Computed values

Calculations on subsurface interstitial F under the Cu(100) surface (the most weakly bound atom of an adsorbed layer of 5.1 F atoms/nm² (3 per cell), with the others left on the surface, most stable site 2.15 to 4.3 Å deep) with rev-vdW-DF2 (remark: metastable, as a structure with another adatom moved lies lower) yield a vibrational frequency of F in the fixed host (lowest of three modes) of 201 cm⁻¹, a vibrational frequency of F in the fixed host (middle of three modes) of 222 cm⁻¹ and a vibrational frequency of F in the fixed host (highest of three modes) of 372 cm⁻¹.

With rev-vdW-DF2, we obtain for the barrier-top configuration for F diffusion into tetragonal WSi₂(112) (Si-terminated) (most weakly bound F adatom at a coverage of 4.8 atoms/nm² (4 per cell), the rest remaining adsorbed, between its most stable surface site and its most stable subsurface site within 2.15 Å of the surface) (remark: the saddle leads to a state with another adatom moved) a vibrational frequency of F in the fixed host (lower of two modes across the path) of 268 cm⁻¹ and a vibrational frequency of F in the fixed host (higher of two modes across the path) of 391 cm⁻¹.

Calculations on an interstitial fluorine impurity just beneath the (100) face of rhodium (6 F* per cell, areal density 10.4 nm⁻², weakest-binding one moved to its minimum-energy site in the first 2.15 Å under the surface, other F* staying adsorbed) with rev-vdW-DF2 (remark: metastable, as a structure with another adatom moved lies lower) yield a vibrational frequency of F in the fixed host (lowest of three modes) of 313 cm⁻¹, a vibrational frequency of F in the fixed host (middle of three modes) of 407 cm⁻¹ and a vibrational frequency of F in the fixed host (highest of three modes) of 420 cm⁻¹.